{"formula": "(101) surface of α-cristobalite SiO2 with 4.9 Q³ silanols/nm²", "case": "band of the O-H stretch of hydrogen-bonded OH bonded to Si (one mode per cell) at the reacting site after the step Hf-O-H* + TiCl4 → Hf-O-TiCl3* + HCl (earlier: HfCl4 binds at O-H and loses Cl as HCl, then H2O replaces the grafted group's Cl with OH, releasing HCl (three times)), slab model with a cell area of 1.6 nm²", "xc": "PBEsol", "remark": "not checked against measurements; the product may have lower forms", "IR intensity per cell with the field normal to the surface [km/mol]": 170}
{"formula": "a-InGaZnO4 (6.9 OH/nm²)", "case": "band of the rock of CH3 bonded to N (mixed with the umbrella of CH3 bonded to Si; the highest in wavenumber of 4 such; one mode per cell) at the reacting site before the step O-H* + O-SiMe2(NMe2)* → (O)2SiMe2* + HNMe2 (earlier: SiMe2(NMe2)2 binds at O-H and loses NMe2 as HNMe2), slab model with a cell area of 1.2 nm²", "xc": "r2SCAN+rVV10", "remark": "not checked against measurements; one small patch, and a learned potential made the glass", "IR intensity per cell with the field normal to the surface [km/mol]": 1.8}
{"formula": "otherwise H-covered Si(110)", "case": "band of the twist of SiH2 bonded to Cl and Ge (one mode per cell) at the reacting site after the step SiH2Cl2(g) → SiH2Cl* + Cl* (at two bonded surface atoms (bare Si and bare Ge)), 1.3 nm² cell", "xc": "PBEsol", "remark": "not checked against measurements; the product may have lower forms", "IR intensity per cell with the field normal to the surface [km/mol]": 1.0}
{"formula": "clean (0001) surface of ruthenium", "case": "band of the bend of CH bonded to two C and Ru (mixed with the C-C stretch of CH bonded to two C and Ru; bend of CH bonded to two C and two Ru; the 3rd highest in wavenumber of 6 such; 2 modes per cell) at the reacting site before the step C5H5* → C5H4* + H* (earlier: Cp is adsorbed alone), slab model with a cell area of 1.0 nm²", "xc": "rev-vdW-DF2", "remark": "not checked against measurements", "IR intensity per cell with the field normal to the surface [km/mol]": 0.4}